Within r²SCAN, interstitial nickel in ordered ZnSe0.25S0.75 (space group No. 215) (an ordered alloy) (remark: a lower state may be missing) is found to have a no. of unpaired e⁻ (charge +2) of 2, a no. of unpaired e⁻ (charge +1) of 1, a no. of unpaired e⁻ (charge 0) of 0.0, an on-site magnetic moment of Ni in the +2 charge state, integrated over the PAW sphere of 1.38 μ_B and an on-site magnetic moment of Ni in the +1 charge state, integrated over the PAW sphere of 0.80 μ_B.